Relaxed structures from a DFT study of these cases:
- a Ge dangling bond (backed by two O and one Ge) with added OH near the interface of GeO2 on Ge(001) (model 2)
- a Ge dangling bond (backed by two O and one Ge) near the interface of GeO2 on Ge(001) (model 2)

They can include metastable forms and reference structures, such as a clean host or a free molecule. Learned potentials proposed many of the starting structures, and made any amorphous part.

A periodic cell (Ge124H4O65), relaxed in r2SCAN:
193
Lattice="11.3532 0 0 0 11.3532 0 -0.3471 0.6245 28.2975" pbc="T T T"
O 11.117 2.51 0.062
Ge 4.569 4.313 0.103
O 6.202 8.159 0.108
Ge 7.642 1.663 0.175
O 0.673 8.387 0.176
O 3.976 9.771 0.323
O 9.866 10.161 0.874
O 9.544 4.489 1.028
Ge 5.206 8.95 1.328
Ge 2.902 5.687 1.423
Ge 5.862 2.82 1.545
Ge 11.073 9.009 1.539
Ge 8.399 5.708 1.639
Ge 8.71 11.335 1.62
Ge 2.25 0.746 1.743
Ge 0.379 2.431 1.735
Ge 1.37 4.397 2.843
Ge 4.123 7.27 2.84
Ge 9.812 7.303 2.844
Ge 6.91 10.137 2.803
Ge 4.194 1.63 2.951
Ge 1.295 10.217 3
Ge 9.925 1.494 3.111
Ge 6.972 4.374 3.072
Ge 11.259 5.844 4.236
Ge 5.578 0.163 4.338
Ge 2.72 8.683 4.297
Ge 8.323 8.671 4.26
Ge 8.46 2.981 4.412
Ge 2.804 3.091 4.369
Ge 5.547 5.896 4.355
Ge 11.266 0.12 4.563
Ge 1.293 7.258 5.722
Ge 4.165 10.08 5.748
Ge 1.392 1.622 5.801
Ge 6.99 1.575 5.787
Ge 9.892 4.435 5.755
Ge 4.153 4.489 5.818
Ge 7.004 7.269 5.771
Ge 9.746 10.04 5.791
Ge 2.774 0.169 7.185
Ge -0.053 3.024 7.2
Ge 5.582 3.03 7.187
Ge 8.441 5.838 7.162
Ge 2.708 5.879 7.204
Ge 11.206 8.64 7.173
Ge 5.58 8.681 7.189
Ge 8.392 11.501 7.209
Ge 4.169 1.599 8.613
Ge 9.849 1.582 8.59
Ge 1.326 4.437 8.649
Ge 7.013 4.437 8.597
Ge 9.834 7.226 8.631
Ge 4.16 7.269 8.614
Ge 1.298 10.104 8.554
Ge 6.985 10.102 8.634
Ge 8.431 3.012 9.995
Ge 5.58 5.833 10.036
Ge 8.399 8.648 10.025
Ge 2.721 8.705 9.972
Ge -0.086 11.518 10.022
Ge 5.584 11.553 10.028
Ge 2.752 3.008 10.056
Ge -0.102 5.829 10.067
Ge 6.998 1.64 11.434
Ge 1.353 7.279 11.417
Ge 4.136 10.121 11.383
Ge 9.841 10.061 11.414
Ge 1.324 1.587 11.478
Ge 4.18 4.415 11.497
Ge 9.818 4.395 11.466
Ge 6.974 7.257 11.482
Ge -0.075 8.649 12.84
Ge 5.495 8.704 12.826
Ge 8.379 11.491 12.753
Ge -0.107 3.004 12.903
Ge 8.395 5.808 12.887
Ge 2.768 5.894 12.864
Ge 2.792 11.519 12.857
Ge 5.609 3.021 12.954
Ge 9.772 1.488 14.195
Ge 1.397 10.042 14.224
Ge 6.92 10.149 14.179
Ge 4.217 1.522 14.346
Ge 1.335 4.503 14.266
Ge 9.908 7.177 14.256
Ge 6.999 4.462 14.435
Ge 4.133 7.322 14.359
Ge 8.268 8.556 15.392
Ge -0.022 11.496 15.506
Ge 2.802 3.081 15.563
Ge 8.406 2.887 15.653
Ge -0.094 5.822 15.818
Ge 5.863 6.282 15.797
Ge 2.691 8.682 15.828
Ge 5.614 11.424 15.84
O 7.128 7.453 16.18
H 3.652 3.939 16.509
Ge 1.219 1.759 16.789
O 8.848 9.428 16.804
Ge 10.123 3.961 16.974
Ge 7.034 1.587 17.174
Ge 10.419 10.079 17.244
Ge 1.07 7.442 17.299
Ge 4.054 10.093 17.305
O 5.247 6.176 17.469
O 0.057 2.88 17.563
O 0.004 8.73 17.904
O 5.947 2.699 18.081
Ge 2.609 0.547 18.372
O 9.217 4.231 18.468
O 4.546 8.878 18.537
O 9.984 11.196 18.535
O 1.684 6.613 18.752
Ge 5.292 7.314 18.82
Ge 8.311 11.686 18.831
O 7.251 10.278 18.915
O 3.337 2.04 19.055
Ge 4.992 2.356 19.512
O 1.586 11.025 19.511
O 6.786 7.675 19.676
O 4.389 6.349 19.986
Ge 9.838 4.241 20.094
O 5.488 0.815 20.17
O 10.772 5.716 20.262
Ge 1.166 5.894 20.27
Ge 7.276 9.236 20.305
O 8.339 0.989 20.464
O 10.797 2.824 20.524
O 1.848 4.274 20.516
H 9.233 1.257 20.73
O 5.17 3.598 20.704
O 8.406 4.057 21.049
O 8.874 9.075 20.971
Ge 5.014 5.255 21.2
Ge 1.128 11.264 21.176
Ge 0.946 3.049 21.414
O 10.772 11.083 21.423
O 1.722 1.508 21.604
O 6.357 9.964 21.624
O 1.566 6.887 21.652
Ge 5.758 11.595 21.793
O 6.481 5.832 21.943
O 1.872 9.959 22.031
Ge 9.72 9.951 22.235
O 4.009 8.26 22.365
Ge 7.872 4.92 22.455
O 3.825 5.338 22.475
O 6.47 1.533 22.699
Ge 2.979 6.847 22.682
O 4.272 11.29 22.668
O 9.231 5.913 22.905
Ge 3.385 9.823 22.863
O 0.527 3.635 23.003
O 10.395 8.62 23.141
O 8.756 10.959 23.297
O 7.493 3.9 23.809
Ge 9.368 7.38 23.829
O 7.714 7.965 23.989
Ge 6.722 2.389 24.187
O 0.63 11.083 24.209
O 2.626 6.937 24.396
H 1.331 10.427 24.375
O 2.99 9.724 24.589
Ge 0.925 3.283 24.664
O 2.571 2.695 24.76
Ge 8.459 11.218 25.001
O 7.842 1.493 25.182
O 5.351 2.839 25.166
O 10.255 7.089 25.287
O -0.128 2.126 25.447
O 0.718 4.817 25.437
O 5.117 8.111 25.363
Ge 3.365 8.19 25.383
Ge 6.825 8.485 25.408
O 7.146 10.203 25.585
Ge 0.117 11.764 25.726
Ge 3.818 2.735 25.974
O 9.858 11.121 26.056
Ge 10.774 5.699 26.183
O 9.368 4.705 26.524
O 7.537 7.542 26.698
O 2.548 8.131 26.908
O 3.851 1.281 26.963
O 3.486 4.114 27.009
O 1.271 11.336 26.977
H 6.622 1.79 27.208
O 5.34 6.081 27.643
O 0.135 6.371 27.62
Ge 2.677 11.773 27.97
Ge 9.169 3.861 28.054
Ge 6.609 7.206 28.146
Ge 1.315 7.597 28.072

A periodic cell (Ge124H4O65), relaxed in HSE06:
193
Lattice="11.3532 0 0 0 11.3532 0 -0.3471 0.6245 28.2975" pbc="T T T"
O 11.12 2.524 0.093
Ge 4.581 4.328 0.116
Ge 7.655 1.685 0.192
O 6.224 8.177 0.154
O 0.676 8.379 0.204
O 3.998 9.811 0.352
O 9.857 10.164 0.899
O 9.546 4.511 1.043
Ge 5.213 8.971 1.35
Ge 2.906 5.702 1.419
Ge 11.072 9.021 1.55
Ge 5.871 2.836 1.558
Ge 8.406 5.728 1.649
Ge 8.712 11.346 1.631
Ge 2.256 0.762 1.765
Ge 0.387 2.443 1.758
Ge 1.377 4.415 2.85
Ge 4.119 7.288 2.845
Ge 6.91 10.157 2.818
Ge 9.814 7.321 2.859
Ge 4.202 1.651 2.964
Ge 1.293 10.231 3.009
Ge 9.926 1.506 3.124
Ge 6.975 4.396 3.081
Ge 11.263 5.86 4.242
Ge 2.718 8.697 4.303
Ge 8.323 8.69 4.269
Ge 5.58 0.182 4.35
Ge 8.461 2.997 4.418
Ge 2.809 3.11 4.374
Ge 5.545 5.916 4.358
Ge 11.268 0.133 4.574
Ge 1.294 7.273 5.728
Ge 1.397 1.639 5.8
Ge 6.993 1.593 5.794
Ge 4.157 4.508 5.822
Ge 9.896 4.45 5.757
Ge 7.005 7.285 5.774
Ge 4.165 10.093 5.75
Ge 9.745 10.053 5.798
Ge 2.775 0.183 7.185
Ge 8.393 0.163 7.212
Ge -0.05 3.038 7.199
Ge 5.582 3.046 7.188
Ge 2.709 5.894 7.207
Ge 8.443 5.852 7.16
Ge 5.582 8.695 7.19
Ge 11.207 8.653 7.175
Ge 4.17 1.613 8.611
Ge 9.852 1.596 8.587
Ge 1.328 4.449 8.647
Ge 7.015 4.452 8.595
Ge 9.834 7.238 8.63
Ge 4.162 7.282 8.612
Ge 1.298 10.119 8.551
Ge 6.985 10.115 8.634
Ge 8.432 3.025 9.989
Ge 5.582 5.846 10.031
Ge 2.722 8.719 9.965
Ge 8.398 8.66 10.021
Ge -0.085 11.532 10.018
Ge 5.585 11.566 10.024
Ge 2.752 3.019 10.052
Ge -0.101 5.84 10.063
Ge 6.998 1.653 11.426
Ge 1.358 7.289 11.407
Ge 4.136 10.133 11.375
Ge 9.841 10.074 11.405
Ge 1.325 1.599 11.472
Ge 4.182 4.426 11.488
Ge 9.819 4.407 11.459
Ge 6.974 7.27 11.476
Ge 8.378 11.503 12.743
Ge -0.072 8.661 12.823
Ge 5.491 8.714 12.818
Ge 2.792 11.53 12.848
Ge -0.107 3.017 12.894
Ge 5.609 3.03 12.943
Ge 8.394 5.817 12.876
Ge 2.772 5.903 12.855
Ge 9.772 1.501 14.183
Ge 9.912 7.189 14.233
Ge 1.397 10.05 14.208
Ge 6.918 10.159 14.167
Ge 4.217 1.532 14.333
Ge 1.339 4.512 14.254
Ge 6.996 4.471 14.42
Ge 4.133 7.33 14.351
Ge 8.27 8.562 15.369
Ge -0.025 11.503 15.487
Ge 8.405 2.9 15.64
Ge 2.802 3.088 15.555
Ge -0.093 5.835 15.795
Ge 5.868 6.287 15.779
Ge 2.683 8.686 15.812
Ge 5.611 11.436 15.824
O 7.151 7.436 16.134
H 3.651 3.943 16.504
Ge 1.212 1.767 16.774
O 8.85 9.432 16.774
Ge 10.125 3.979 16.954
Ge 7.031 1.598 17.16
Ge 10.411 10.086 17.221
Ge 1.06 7.449 17.287
Ge 4.046 10.104 17.278
O 0.051 2.892 17.53
O 5.273 6.194 17.452
O -0.001 8.744 17.868
O 5.948 2.701 18.069
Ge 2.603 0.549 18.353
O 9.236 4.286 18.444
O 4.562 8.884 18.486
O 9.976 11.214 18.493
O 1.646 6.619 18.745
Ge 5.301 7.329 18.798
Ge 8.313 11.703 18.812
O 7.263 10.3 18.914
O 3.347 2.033 19.019
Ge 4.987 2.368 19.491
O 1.599 11.026 19.5
O 6.781 7.703 19.661
O 4.403 6.367 19.96
Ge 9.815 4.283 20.079
O 5.487 0.845 20.172
O 10.751 5.747 20.278
Ge 1.139 5.919 20.27
Ge 7.275 9.255 20.294
O 8.356 1.033 20.426
O 10.761 2.869 20.526
O 1.801 4.298 20.522
H 9.245 1.308 20.687
O 5.144 3.622 20.666
O 8.376 4.107 21.014
O 8.863 9.1 20.969
Ge 4.998 5.27 21.176
Ge 1.118 11.271 21.153
Ge 0.911 3.065 21.407
O 10.772 11.078 21.421
O 1.684 1.524 21.557
O 1.562 6.906 21.642
O 6.355 9.988 21.601
Ge 5.742 11.606 21.782
O 6.452 5.829 21.943
O 1.861 9.983 22.023
Ge 9.719 9.955 22.233
Ge 7.848 4.93 22.442
O 3.804 5.359 22.441
O 3.986 8.275 22.358
O 4.254 11.291 22.638
O 6.456 1.513 22.718
Ge 2.969 6.862 22.672
O 9.196 5.92 22.904
Ge 3.366 9.834 22.85
O 0.513 3.607 23.009
O 10.369 8.611 23.128
O 8.777 10.956 23.313
O 7.48 3.891 23.778
Ge 9.348 7.381 23.825
O 7.701 7.965 24.005
Ge 6.719 2.389 24.184
O 0.655 11.071 24.26
O 2.645 6.949 24.388
H 1.384 10.451 24.43
O 2.994 9.728 24.575
Ge 0.928 3.29 24.666
O 2.58 2.74 24.767
Ge 8.466 11.23 25.005
O 7.838 1.498 25.174
O 5.352 2.829 25.165
O 10.229 7.08 25.278
O 0.697 4.826 25.417
O 5.114 8.143 25.384
Ge 3.366 8.203 25.378
Ge 6.822 8.499 25.417
O -0.094 2.128 25.467
O 7.163 10.207 25.583
Ge 0.126 11.769 25.754
Ge 3.825 2.756 25.976
O 9.86 11.146 26.058
Ge 10.77 5.708 26.178
O 9.381 4.712 26.552
O 7.526 7.568 26.711
O 2.534 8.152 26.892
O 3.828 1.309 26.967
O 3.523 4.131 27.015
O 1.265 11.363 27.02
H 6.643 1.82 27.216
O 0.15 6.39 27.594
O 5.35 6.107 27.684
Ge 2.684 11.793 27.989
Ge 9.184 3.881 28.083
Ge 1.317 7.609 28.063
Ge 6.618 7.231 28.164
